Computed values

We ran HSE06 on NiV<sub>3</sub>S<sub>6</sub> [P-1, #2] and found that its hole mass in the heaviest direction is 7.6 m_e, its hole density of states mass is 1.2 m_e and its effective density of valence states at 300 K is 3.4e+19 per cm³.
We ran r²SCAN on Ta<sub>5</sub>Mo<sub>3</sub> [P4/mmm, #123] and found that its volume is 17.0 Å³/atom.